Computed values

[PBE+D3(BJ)] orthorhombic BeBrCl (Pccm), (2+2) SL: incompressibility = 11 GPa
[SevenNet-0+D3(BJ) (machine-learned potential)] rhombohedral TaCuO3 (R-3c): incompressibility = 218 GPa
[GFN1-xTB (tight binding)] monoclinic ordered Sn0.25Si0.375Ge0.375 (P21), (2+2) SL: incompressibility = 74 GPa
[SevenNet-0 (machine-learned potential)] tetragonal Rh2Fe2N (P4/mmm): incompressibility = 252 GPa
[PET-OMat-S (machine-learned potential)] rhombohedral GaAlIn2Sb4 (R3m), (1+1) SL: incompressibility = 41 GPa
[PET-OMAD-S (machine-learned potential)] tetragonal Al4Cu2NbTi (P-4m2): incompressibility = 128 GPa
[EAM (force field)] monoclinic PdCuAu (P2/c), (2+2) SL: incompressibility = 162 GPa
[PET-OMAD-S (machine-learned potential)] monoclinic Zn2Cd4Se3S3 (Pm), (1+1) SL: incompressibility = 58 GPa